Computed values

At the ωB97M-V//ωB97X-D3(BJ) level, the gas-phase dissociative ionization e⁻ + SiF3(SMe) → SiF3 + SMe⁺ + 2 e⁻ (remark: not checked against measurements) shows a 0 K thermochemical limit for the reaction of 13.25 eV. According to r2SCAN-D4//ωB97X-D3(BJ), F⁻ formation from gaseous MoF3(NH2) by electron-induced ion-pair dissociation, leaving MoF2(NH2)⁺ (remark: not checked against measurements) has a 0 K thermochemical limit for the reaction of 9.67 eV. According to r2SCAN-D4//ωB97X-D3(BJ), the gas-phase electron-impact dissociative ionization ClF + e⁻ → Cl⁺ + F + 2e⁻ (remark: not checked against measurements) has a 0 K thermochemical limit for the reaction of 15.62 eV. At the ωB97M-V//ωB97X-D3(BJ) level, dissociative electron attachment to gas-phase Ru(O)H2 yielding H⁻ and Ru(O)H (remark: not checked against measurements) shows a 0 K thermochemical limit for the reaction of 1.98 eV. According to r2SCAN-D4//ωB97X-D3(BJ), the gas-phase dissociative electron attachment e⁻ + SiMe2Ph → SiMe2 + Ph⁻ (remark: not checked against measurements) has a 0 K thermochemical limit for the reaction of 2.44 eV. At the CCSD(T)//ωB97X-D3(BJ) level, dissociative electron attachment to gas-phase TaF2Cl2 yielding Cl⁻ and TaF2Cl (remark: not checked against measurements) shows a 0 K thermochemical limit for the reaction of 0.57 eV. According to PBE0-D3(BJ)//ωB97X-D3(BJ), the gas-phase dissociative electron attachment e⁻ + Mo(OMe)3 → Mo(OMe)2 + OCH3⁻ (remark: not checked against measurements; a ground state's spin is unsure) has a 0 K thermochemical limit for the reaction of 2.74 eV. According to PBE0-D3(BJ)//ωB97X-D3(BJ), the gas-phase ion-pair formation e⁻ + MgCp → Mg⁺ + Cp⁻ + e⁻ (remark: not checked against measurements) has a 0 K thermochemical limit for the reaction of 7.83 eV. At the CCSD(T)//ωB97X-D3(BJ) level, electron-impact polar dissociation of In(NH2) gas to NH2⁻ + In⁺ (remark: not checked against measurements) shows a 0 K thermochemical limit for the reaction of 8.09 eV. According to r2SCAN-D4//ωB97X-D3(BJ), the gas-phase ion-pair formation e⁻ + SnMe(OH)2 → Sn(OH)2⁻ + CH3⁺ + e⁻ (remark: not checked against measurements) has a 0 K thermochemical limit for the reaction of 10.29 eV. At the ωB97M-V//ωB97X-D3(BJ) level, I⁻ formation from gaseous SnF2I by electron-induced ion-pair dissociation, leaving SnF2⁺ (remark: not checked against measurements) shows a 0 K thermochemical limit for the reaction of 8.57 eV. According to ωB97M-V//ωB97X-D3(BJ), the gas-phase ion-pair formation e⁻ + Zr(OtBu) → Zr⁺ + OtBu⁻ + e⁻ (remark: not checked against measurements; an atom's spin-orbit lowering may be too small) has a 0 K thermochemical limit for the reaction of 9.66 eV.